In5Sr3 (Cmcm) by DFT-r2SCAN → interband ε2 (0.5 eV) 25, interband ε2 (0.75 eV) 24, interband ε2 (1 eV) 22, interband ε2 (1.25 eV) 24, interband ε2 (1.5 eV) 29, interband ε2 (2 eV) 23
Mg6Pd2Au (P-3m1) by DFT-r2SCAN → interband ε2 (3 eV) 6.8, interband ε2 (5 eV) 2.9
CoSiTb (P4/nmm) by DFT-r2SCAN → interband ε2 (0.5 eV) 42, interband ε2 (0.75 eV) 35, interband ε2 (1 eV) 31, interband ε2 (1.25 eV) 22, interband ε2 (1.5 eV) 16, interband ε2 (2 eV) 16
AuZnSb2 (Cm) by DFT-r2SCAN → interband ε2 (0.5 eV) 60, interband ε2 (0.75 eV) 51, interband ε2 (1 eV) 40, interband ε2 (1.25 eV) 29, interband ε2 (1.5 eV) 30, interband ε2 (2 eV) 20
AlInMg2 (P4/mmm) by DFT-r2SCAN → interband ε2 (0.5 eV) 27, interband ε2 (0.75 eV) 16, interband ε2 (1 eV) 11, interband ε2 (1.25 eV) 22, interband ε2 (1.5 eV) 45, interband ε2 (2 eV) 32
Mg6Ni5 (Immm) by DFT-r2SCAN → interband ε2 (0.5 eV) 102, interband ε2 (0.75 eV) 51, interband ε2 (1 eV) 35, interband ε2 (1.25 eV) 26, interband ε2 (1.5 eV) 18, interband ε2 (2 eV) 9.9
RhTa3 (P4/mmm) by DFT-r2SCAN → interband ε2 (0.5 eV) 77, interband ε2 (0.75 eV) 65, interband ε2 (1 eV) 46, interband ε2 (1.25 eV) 42, interband ε2 (1.5 eV) 37, interband ε2 (2 eV) 24
NiSc2Zn (P4/mmm) by DFT-r2SCAN → interband ε2 (3 eV) 11, interband ε2 (5 eV) 9.4
Sb2SeTeY4 (P2/m) by r²SCAN+rVV10 → interband ε2 (0.5 eV) 6.5, interband ε2 (0.75 eV) 2.3, interband ε2 (1 eV) 1.2, interband ε2 (1.25 eV) 0.95, interband ε2 (1.5 eV) 2.3, interband ε2 (2 eV) 4.3
Au5Bi4Cu (I4) by DFT-r2SCAN → interband ε2 (0.5 eV) 129, interband ε2 (0.75 eV) 103, interband ε2 (1 eV) 74, interband ε2 (1.25 eV) 47, interband ε2 (1.5 eV) 30, interband ε2 (2 eV) 20
PdSb2 (Pa-3) by DFT-r2SCAN → interband ε2 (3 eV) 19, interband ε2 (5 eV) 5.7
CrV2W (F-43m) by DFT-r2SCAN → interband ε2 (3 eV) 23, interband ε2 (5 eV) 17
Ni4Ta3 (I4/mmm) by DFT-r2SCAN → interband ε2 (3 eV) 25, interband ε2 (5 eV) 12
TiAl3-type InPd3 (I4/mmm) by DFT-r2SCAN → interband ε2 (3 eV) 9.2, interband ε2 (5 eV) 5.0
MgScZnZr (F-43m) by DFT-r2SCAN → interband ε2 (3 eV) 12, interband ε2 (5 eV) 5.0
Fe2MnNi (I4/mmm) by DFT-r2SCAN → interband ε2 (3 eV) 21, interband ε2 (5 eV) 6.6
Y2Pd9In (P4/mmm) by DFT-r2SCAN → interband ε2 (3 eV) 17, interband ε2 (5 eV) 8.2
La2RhGe2 (C2/m) by DFT-r2SCAN → interband ε2 (3 eV) 12, interband ε2 (5 eV) 8.8
Te6TiZr2 (C2/m) by r²SCAN+rVV10 → interband ε2 (0.5 eV) 3.9, interband ε2 (0.75 eV) 14, interband ε2 (1 eV) 21, interband ε2 (1.25 eV) 23, interband ε2 (1.5 eV) 21, interband ε2 (2 eV) 6.9
Ca3Si4Zn4 (Immm) by DFT-r2SCAN → interband ε2 (0.5 eV) 12, interband ε2 (0.75 eV) 14, interband ε2 (1 eV) 13, interband ε2 (1.25 eV) 14, interband ε2 (1.5 eV) 16, interband ε2 (2 eV) 25
CaPSb2 (P4mm) by r²SCAN+rVV10 → interband ε2 (0.5 eV) 16, interband ε2 (0.75 eV) 11, interband ε2 (1 eV) 12, interband ε2 (1.25 eV) 7.3, interband ε2 (1.5 eV) 6.2, interband ε2 (2 eV) 6.9
Ag2Al9Ca3 (Immm) by DFT-r2SCAN → interband ε2 (0.5 eV) 42, interband ε2 (0.75 eV) 43, interband ε2 (1 eV) 34, interband ε2 (1.25 eV) 39, interband ε2 (1.5 eV) 46, interband ε2 (2 eV) 27
CaPtAl11 (C2/m) by DFT-r2SCAN → interband ε2 (0.5 eV) 163, interband ε2 (0.75 eV) 105, interband ε2 (1 eV) 76, interband ε2 (1.25 eV) 57, interband ε2 (1.5 eV) 44, interband ε2 (2 eV) 29
Al2Pd3Zn (P4/mmm) by DFT-r2SCAN → interband ε2 (3 eV) 4.4, interband ε2 (5 eV) 5.6
La3PSe2 (Immm) by r²SCAN+rVV10 → interband ε2 (3 eV) 4.0, interband ε2 (5 eV) 7.0
V2IrC (R3m) by DFT-r2SCAN → interband ε2 (3 eV) 17, interband ε2 (5 eV) 12
Ba2RhCu3Sb4 (P-4m2) by DFT-r2SCAN → interband ε2 (3 eV) 9.5, interband ε2 (5 eV) 8.1
AuMg3Zn8 (R3m) by DFT-r2SCAN → interband ε2 (3 eV) 12, interband ε2 (5 eV) 2.6
ScCoBN (P4/nmm) by DFT-r2SCAN → interband ε2 (0.5 eV) 13, interband ε2 (0.75 eV) 19, interband ε2 (1 eV) 27, interband ε2 (1.25 eV) 20, interband ε2 (1.5 eV) 20, interband ε2 (2 eV) 14
B4V3Zr (Pmm2) by DFT-r2SCAN → interband ε2 (3 eV) 17, interband ε2 (5 eV) 11
AlFe2 (I4_1/amd) by DFT-r2SCAN → interband ε2 (0.5 eV) 86, interband ε2 (0.75 eV) 53, interband ε2 (1 eV) 35, interband ε2 (1.25 eV) 29, interband ε2 (1.5 eV) 24, interband ε2 (2 eV) 16
LaSnBi (Cmcm) by r²SCAN+rVV10 → interband ε2 (0.5 eV) 62, interband ε2 (0.75 eV) 31, interband ε2 (1 eV) 23, interband ε2 (1.25 eV) 19, interband ε2 (1.5 eV) 16, interband ε2 (2 eV) 13